DFT results

vdW-DF run on Fe₂Pt₂Pd₅ in C2/m finished: net magnetization = 0.90 μB/atom
r²SCANh run on zinc telluride in P6₄22, Ni_Zn defect, 1 in 12 finished: total magnetization of the cell = 2 μB, maximum spin magnetic moment on a single atom = 1.259 μB